{"formula": "hexagonal Ru", "sg": "P6_3/mmc, no. 194", "case": "randomly placed Sn atoms on Ru sites, 6.2 for every 100 atomic sites of the perfect crystal", "xc": "r2SCAN on PBEsol geometries", "approx. Ru share of PDOS(EF) [%]": 98, "approx. Sn share of PDOS(EF) [%]": 2}
{"formula": "cubic Ir", "sg": "Fm-3m, no. 225", "case": "randomly placed Nb atoms on Ir sites, 2.9 for every 100 atomic sites of the perfect crystal", "xc": "r2SCAN on PBEsol geometries", "approx. Ir share of PDOS(EF) [%]": 98, "approx. Nb share of PDOS(EF) [%]": 2}